DFT results

When CH3OH on CO/Ir(211) at a precoverage of 9.1 CO/nm² (in-plane cell area 1.09 nm²) is calculated with optB88-vdW//rev-vdW-DF2 (remark: the same calculation in rev-vdW-DF2 missed its lab check on clean surfaces), the adsorption energy (negative if bound) is -0.68 eV and the change in adsorption energy from the clean surface (positive if weaker) is 0.25 eV. We ran r²SCAN+rVV10 in VASP on HNMe2 adsorbed on hydroxylated tetragonal SrTiO3(001), SrO-ended, with 3.3 OH that bridge two Sr and 3.3 lattice OH per nm² (0.83 intact molecules per nm²) (remark: not checked against measurements; the real surface's reconstruction is left out; the surface is metastable, as it has a lower form) and found that its adsorption energy (negative if bound) is -0.90 eV. When O2 adsorbed on bare Au(111) (coverage 0.86 per nm², intact) is calculated with vdW-DF2 (remark: the same calculation in r2SCAN+rVV10 missed its lab check; the real surface's reconstruction is left out), the adsorption energy (negative if bound) is -0.13 eV. We ran RPBE//rev-vdW-DF2 on N2O on CH2CHCHCH2/Mo(110) at a precoverage of 1.8 CH2CHCHCH2/nm² (in-plane cell area 1.12 nm²) (remark: the same calculation in rev-vdW-DF2 missed its lab check on clean surfaces; the layer rearranges into a higher form than its reference, and a lower one may exist; an adsorbed state may be short-lived; it may split as it lands; the layer has a lower arrangement that the search missed) and found that its adsorption energy (negative if bound) is -1.78 eV. When CH3 adsorbed on Rh(111) precovered with 1.3 hfac per nm² (1.57 nm² cell, hfac: hexafluoroacetylacetonate) is calculated with rev-vdW-DF2 (remark: this method missed its lab check on clean surfaces), the adsorption energy (negative if bound) is -2.25 eV. We ran optB88-vdW//rev-vdW-DF2 on SiH3N(CH3)2 adsorbed on Si-terminated C54-TiSi2(111) precovered with 4.4 CH3CH(CH3)O per nm² (1.36 nm² cell) (remark: the same calculation in rev-vdW-DF2 missed its lab check on clean surfaces; the surface itself rearranges; the layer rearranges into a lower form than its reference; an adsorbed state may be short-lived; it may split as it lands; the search may have missed a lower arrangement of the layer) and found that its adsorption energy (negative if bound) is -0.47 eV. When W(CH3)6 adsorbed on Si-terminated tetragonal WSi2(112) precovered with 4.8 CH3 per nm² (1.24 nm² cell) is calculated with rev-vdW-DF2 (remark: this method missed its lab check on clean surfaces), the adsorption energy (negative if bound) is -0.35 eV and the change in adsorption energy from the clean surface (positive if weaker) is 0.24 eV. When SiH2I2 adsorbed on Si-terminated CoSi2(111) precovered with 2.7 Me-amd per nm² (1.49 nm² cell, Me-amd: N,N'-dimethylacetamidinate) is calculated with rev-vdW-DF2 (remark: this method missed its lab check on clean surfaces; the layer has a lower arrangement that the search missed), the adsorption energy (negative if bound) is -0.71 eV. We ran RPBE-D3//r²SCAN+rVV10 on CO adsorbed at the bare (001) facet of anatase-phase TiO2 (0.78 intact molecules per nm²) (remark: the real surface's reconstruction is left out; the surface is metastable, as it has a lower form; a bond of the surface opens) and found that its adsorption energy (negative if bound) is -1.01 eV. When Si2H6 on Si-precovered (15.6 nm⁻²), Si-terminated NiSi2(111) (in-plane cell area 1.15 nm²) is calculated with r²SCAN+rVV10//rev-vdW-DF2 (remark: the same calculation in rev-vdW-DF2 missed its lab check on clean surfaces), the adsorption energy (negative if bound) is -0.32 eV and the change in adsorption energy from the clean surface (positive if weaker) is 0.03 eV. We ran RPBE//rev-vdW-DF2 on atomic Cl adsorbed on Ni/Si-terminated NiSi(111) precovered with 3.5 N(CH3)2 per nm² (1.16 nm² cell) (remark: the same calculation in rev-vdW-DF2 missed its lab check on clean surfaces) and found that its adsorption energy (negative if bound) is -2.82 eV and its change in adsorption energy from the clean surface (positive if weaker) is 0.63 eV. When CH3 adsorbed on Ru(10-15) precovered with 1.8 (EtCp) per nm² (1.69 nm² cell) is calculated with RPBE//rev-vdW-DF2 (remark: the same calculation in rev-vdW-DF2 missed its lab check on clean surfaces), the adsorption energy (negative if bound) is -1.85 eV.